compound  symmetry  functional  result
La2MgZn4Al3  P-4m2  DFT-r2SCAN  reflectance (450 nm) 58 %; reflectance (550 nm) 58 %; reflectance (633 nm) 58 %; reflectance (650 nm) 58 %
Y6SiAs2Se3  C2/m  DFT-r2SCAN  bulk modulus 78 GPa